First-principles data

* P-4m2 Si3Ge with 3.8×10²⁰ As atoms/cm³ occupying 1.04% of the Si positions, ordered alloy, charge-neutral dopants repeated periodically, Si_2Ge_2-coordinated site, cell at the pristine-host r2SCAN lattice, site symmetry mm2 (C2v), spin-orbit omitted: HSE06 on r2SCAN geometries (remark: not checked against measurements; another form is close in energy, and other methods may prefer it) energy of the conduction valley at 0.33 along Γ→Z above the CBM, undoped host 0.180 eV, change on doping of the conduction-band valley energy at 0.33 from Γ to Z relative to EC -0.012 eV
* amorphous indium gallium oxide with an atomic In:Ga ratio of 1:5, O atom (neighbours Ga at 1.90 Å (which has 4 O), Ga at 1.91 Å (4 O), In at 2.12 Å (5 O); 2.14 Å from the defect) at an O vacancy holding one H (charge +1; as H on metal; the missing O was bonded to 1 In and 2 Ga; nearest metals Ga at 1.7 Å, Ga at 1.8 Å, In at 2.6 Å, Ga at 3.3 Å and In at 3.7 Å): LAK on r2SCAN geometries (remark: such values missed their lab check; a learned potential made the glass) ¹⁷O NMR quadrupolar coupling parameter C_Q 6.46 MHz, electric-field-gradient (EFG) asymmetry η 0.28
* H-terminated Si(100)-(2×1) (one H per dimer atom), etch step Br2(g) → Br (on a further Si) + Br (on a further Si), with the surface's Si-Si parted, and Si-H formed (the first reaction of Br2 near the Si-Si back bond of (*Si)SiBr3; once the site has reacted with 2 HBr), simulation cell of 1.18 nm²: HSE06-D3(BJ)//r2SCAN+rVV10 (remark: its electronic state is in doubt; its k-points omit Γ, so the gap may be too wide) calculated E_gap (thin slab, incl. surface states, TS) 0.47 eV
* β-Si3N4(0001) surface bearing 6.0 OH and 6.0 NH per nm², with adsorbed NO, non-dissociative adsorption, θ = 0.67 nm⁻²: ωB97M-V//r2SCAN+rVV10 (remark: not checked against measurements; the surface is metastable, as it has a lower form) electronic adsorption energy ΔE_ads, exothermic negative -0.20 eV
* monoclinic hafnium dioxide in P21/c, Hf-site In paired with Hf-site Nb, charge +1, spin 1/2, about C1 symmetry, nucleus: Hf with 7 O at 2.04 to 2.23 Å, 2.23 Å from the atom with the most spin: PBEsol on HSE06 geometries net spin within the atom's Voronoi cell -0.009 electrons
* the reaction MoO2Br2* + B* → MoO2Br* + BBr* on Mo(321) precovered with 16.2 B per nm², 1.11 nm² cell: harmonic transition-state theory on RPBE//rev-vdW-DF2 (remark: it may split as it lands; the search may have missed a lower arrangement of the layer; may be too fast, as any rise to the separated fragments isn't counted) 200 °C forward rate constant per site at unit coverages, log10(k/s⁻¹) 2.7, 300 °C forward rate constant per site at unit coverages, log10(k/s⁻¹) 4.6, 400 °C forward rate constant per site at unit coverages, log10(k/s⁻¹) 5.9
* a single Sb adatom on monolayer WS2: transition-state theory on PBEsol (remark: the same calculation in r2SCAN+rVV10 missed its lab check on barriers; a closer site of lower spin may have been missed; the prefactor is assumed, and may be tenfold off; only a scale, as the barrier is under 3 kT) k_hop per path along the easiest direction (T = 25 °C) 1.8e+12 s⁻¹, k_hop per path along the easiest direction (T = 100 °C) 2.9e+12 s⁻¹, k_hop per path along the easiest direction (T = 250 °C) 5.4e+12 s⁻¹, k_hop per path along the easiest direction (T = 400 °C) 8.1e+12 s⁻¹
* the reaction Si2Cl6* → SiCl2SiCl3* + Cl* on Si-terminated NiSi2(111) precovered with 15.6 Ni per nm², 1.15 nm² cell: harmonic transition-state theory on r2SCAN+rVV10//rev-vdW-DF2 (remark: the same calculation in rev-vdW-DF2 missed its lab check on clean surfaces' barriers; the saddle is mainly another motion than the bond's breaking; may be too fast, as any rise to the separated fragments isn't counted) log10 k_fwd (s⁻¹) at 200 °C 11.0, log10 k_fwd (s⁻¹) at 300 °C 11.2, log10 k_fwd (s⁻¹) at 400 °C 11.4, log10 γ at 300 °C, γ = reaction probability per gas-surface collision 0.0
* Si0.5Ge0.5(100), OH-terminated Si and H-terminated Ge in each dimer, on alternate sides of the row, etch step (*GeH)(*Si)2Si(OH) + H2O(g) → (*GeH)(*Si)Si(OH)2 + *SiH (H2O breaking the Si-Si back bond), initial-state d(Si–O) = 1.66 Å, d(Si–Si) = 2.35, 2.37 Å, d(Si–Ge) = 2.47 Å, 1.22 nm² surface cell: HSE06-D3(BJ)//r2SCAN+rVV10 (remark: r2SCAN+rVV10 missed its lab check on barriers; one random arrangement of the alloy) activation barrier relative to the adsorbed state 1.66 eV, transition state energy with respect to the separated reactants 1.04 eV, barrier height for the reverse reaction 1.46 eV
* hydrogen adatom on Si-terminated TaSi2(10-12) bearing 7.9 preadsorbed Si atoms per square nanometre, in-plane cell area 1.53 nm²: rev-vdW-DF2 net adsorbate charge (Bader partitioning of the electron density) -0.54 e, change in work function due to adsorption -0.03 eV, highest harmonic wavenumber of the adsorbate 1224 cm⁻¹
* solution-phase oxidation of the Si-Si linkage of SiH3-SiH3 (a molecular cluster representing silicon) by H2O2 in water, 6 further explicit waters, etchant at 1 mol/L, a second alternative to the lowest path found, multistep oxidation: LC-ωPBE-D3(BJ)/SMD//B3LYP-D4 (remark: this method missed its lab check) overall free-energy barrier ΔG‡ (25 °C, largest climb from the reactants or any earlier minimum) 155.5 kJ/mol
* amorphous indium zinc oxide with an atomic In:Zn ratio of 2:1, O atom (neighbours In at 2.11 Å (which has 6 O), In at 2.11 Å (5 O), In at 2.20 Å (6 O)), quenched sample no. 4, free of defects, convolved with a 1 eV broadening function, energies calibrated on the observed peak of ZnO: r2SCAN with half a core hole (remark: such values missed their lab check; a learned potential made the glass) rising-edge energy at 0.25 Mb in the O K-edge absorption spectrum 531.41 eV, O K-edge absorption centroid position in the 528–548 eV window 538.15 eV, position of the 1st of 2 absorption peaks at the O K edge 533.6 eV, E_peak (O K-edge XAS, 2nd of 2 peaks) 536.6 eV
* 4H-carborundum in P63mc, Si-site As paired with C-site Cl, 4H polytype, charge +1, spin 1/2, on the hexagonal site of C and the hexagonal site of Si, about Cs symmetry, nucleus: Si with 4 C at 1.88 to 1.90 Å, 2.65 Å from the atom with the most spin, mean of 2 alike: HSE06 net spin within the atom's Voronoi cell 0.052 electrons, spin-up minus spin-down s occupation in the atom's PAW sphere 0.003 electrons, atomic p spin population ρp (PAW sphere) 0.002 electrons, d contribution to the site's PAW-sphere spin magnetisation 0.013 electrons
* silylated SiO2 (α-cristobalite, (101) face) with 2.4 –OSi(CH₃)₃ and 2.4 residual OH per nm², reacted HCHO (turned into C2H5O (with CH3 from the slab, on Si)), areal coverage of 0.61 per square nanometer: r2SCAN on r2SCAN+rVV10 geometries (remark: one of several forms of this termination; other products may be lower) adsorption-induced vacuum level shift ΔE_vac (relative to the surface without adsorbate) -0.21 eV
* beryllium- and hafnium-codoped wurtzite GaN, with 4.17% and 4.17% of cation sites occupied, respectively, σ = 0, Ga44Be2Hf2N48 SQS (one configuration), lowest path found for P reversal of 48 f.u., no constraint on the path: r2SCAN (remark: not checked against measurements) ferroelectric switching energy barrier 108.5 meV per formula unit
* Ru(dmpd)2 adsorbed on Ru(0001), dmpd: 2,4-dimethylpentadienyl: r2SCAN+rVV10//rev-vdW-DF2 (remark: the same calculation in rev-vdW-DF2 missed its lab check) adsorbate binding energy (negative = attractive) -1.95 eV